DFT results

Ba2H3Cl in P-3m1, no. 164 / SevenNet-0 (machine-learned potential) / arithmetic mean of the Voigt and Reuss shear moduli 19.45 GPa / Hill-averaged Young's modulus 50.70 GPa / elastic stiffness coefficient c11 65.28 GPa / elastic stiffness coefficient c12 32.34 GPa / elastic stiffness coefficient c13 27.92 GPa / elastic stiffness coefficient c33 81.19 GPa
TiSn2Se6 in C2/m, no. 12 / rVV10 / formation energy from the elements -0.51 eV/atom
Ta5Fe in P4/mmm, no. 123, (100) biaxial strain, ε = +2.4% / r2SCAN+SOC / net magnetization 0.11 μ_B/atom
half-Heusler ZrPdGe / r²SCAN / theoretical VBM–CBM gap 0.75 eV